Simulation summary

Calculations on KTlPb [P4/nmm] with r2SCAN yield a net magnetization of 0.00 μ_B/atom.